Simulation summary

* monoclinic strontium calcium antimonide (Sr₃CaSb₈) [Cm]: vdW-DF-cx energy of mixing from SrSb2 and CaSb2 in the P21/m structure 5.191 meV/atom